DFT results

compound & symmetry & system & expt. & theory & result \\
\hline
CdZnAl$_4$O$_8$ & R3m & - & - & r²SCAN & lowest Γ-point phonon frequency excluding acoustic modes (imaginary reported as negative) 130.4 cm^-1; mean κ$_{lat}$ (T = 300 K) 5.632 W/mK; lattice thermal conductivity perpendicular to the c axis at 300 K 5.630 W/mK; lattice thermal conductivity in the c direction at 300 K 5.638 W/mK; orientation-averaged phonon thermal conductivity at 300 K for isotopically pure material 5.686 W/mK \\
Pt$_5$Rh & P4/mmm & - & - & GGA-PBEsol & lowest Γ-point phonon frequency excluding acoustic modes (imaginary reported as negative) 53.66 cm^-1; phonon-limited basal-plane resistivity at 300 K 9.957 μΩ cm; e-ph resistivity at 300 K (I ∥ c) 12.35 μΩ cm; electron-phonon coupling parameter 0.481; electronic MFP λ$_e$ (T = 300 K) 5.057 nm \\
Ca$_3$CuAl$_3$Sn$_2$ & P$\bar{6}$2m & - & - & GGA-PBEsol & lowest Γ-point phonon frequency excluding acoustic modes (imaginary reported as negative) 92.71 cm^-1; phonon-limited basal-plane resistivity at 300 K 34.09 μΩ cm; e-ph resistivity at 300 K (I ∥ c) 33.56 μΩ cm; electron-phonon coupling parameter 0.313; electronic MFP λ$_e$ (T = 300 K) 9.825 nm \\
RbLaSSe & R3m & - & - & PET-OMat-S (machine-learned potential) & lowest Γ-point phonon frequency excluding acoustic modes (imaginary reported as negative) 63.83 cm^-1; mean κ$_{lat}$ (T = 300 K) 2.236 W/mK; lattice thermal conductivity perpendicular to the c axis at 300 K 2.722 W/mK; lattice thermal conductivity in the c direction at 300 K 1.265 W/mK; orientation-averaged phonon thermal conductivity at 300 K for isotopically pure material 2.256 W/mK \\
hexagonal β-CuCNS & - & +5.4% shear strain between [0001] and [1-100] & - & GGA-PBEsol & lowest Γ-point phonon frequency excluding acoustic modes (imaginary reported as negative) 29.89 cm^-1; average high-frequency dielectric constant 5.045; n$_∞$ (orientational average) 2.246 \\
Si$_3$CO$_8$ & C2 & - & - & GGA-PBEsol & lowest Γ-point phonon frequency excluding acoustic modes (imaginary reported as negative) 56.53 cm^-1; average high-frequency dielectric constant 2.280; n$_∞$ (orientational average) 1.510 \\
Fe$_2$CoGe & P4/mmm & +1% biaxial strain in the (100) plane & - & r²SCAN & lowest Γ-point phonon frequency excluding acoustic modes (imaginary reported as negative) 157.7 cm^-1 \\
RbBaCO$_3$F & P$\bar{6}$m2 & - & - & GGA-PBEsol & lowest Γ-point phonon frequency excluding acoustic modes (imaginary reported as negative) 21.94 cm^-1; average high-frequency dielectric constant 2.449; n$_∞$ (orientational average) 1.565; n$_e$ − n$_o$ -0.116 \\
In$_3$AsS$_3$ & Cm & +1.5% uniaxial strain along [001] & - & GGA-PBEsol & lowest Γ-point phonon frequency excluding acoustic modes (imaginary reported as negative) 27.03 cm^-1 \\
Pd$_2$In$_2$Sn & P$\bar{3}$m1 & - & - & PET-MAD-S 1.6 (machine-learned potential) & lowest Γ-point phonon frequency excluding acoustic modes (imaginary reported as negative) 74.33 cm^-1 \\
LaYOs4 & F-43m & - & - & SevenNet-0 (machine-learned potential) & lowest Γ-point phonon frequency excluding acoustic modes (imaginary reported as negative) 28.66 cm^-1 \\
Ag$_5$Al & P4/mmm & at 3 GPa & - & PET-MAD-S 1.6 (machine-learned potential) & lowest Γ-point phonon frequency excluding acoustic modes (imaginary reported as negative) 64.93 cm^-1 \\
NiSn4 & I4/mmm & +2.4% biaxial strain in the (001) plane & - & GGA-PBEsol & lowest Γ-point phonon frequency excluding acoustic modes (imaginary reported as negative) 11.40 cm^-1 \\
Sc2BiLaO6 & R3 & - & - & r²SCAN & lowest Γ-point phonon frequency excluding acoustic modes (imaginary reported as negative) 82.38 cm^-1 \\
Ca$_2$AgInTe$_4$ & I$\bar{4}$2m & - & - & DFT-LDA & lowest Γ-point phonon frequency excluding acoustic modes (imaginary reported as negative) 24.27 cm^-1 \\
calcium sulphate (CaSO$_4$) & I4$_1$/amd & - & CaSO4 (anhydrite, Cmcm): thermal conductivity = 5.1 W/(m K) (298 K, average of literature measurements, mostly 20-35 C), thermal conductivity = 5.15 W/(m K) (273 K) & GGA-PBEsol & lowest Γ-point phonon frequency excluding acoustic modes (imaginary reported as negative) 86.08 cm^-1; mean κ$_{lat}$ (T = 300 K) 6.701 W/mK; lattice thermal conductivity perpendicular to the c axis at 300 K 5.249 W/mK; lattice thermal conductivity in the c direction at 300 K 9.604 W/mK; orientation-averaged phonon thermal conductivity at 300 K for isotopically pure material 6.768 W/mK \\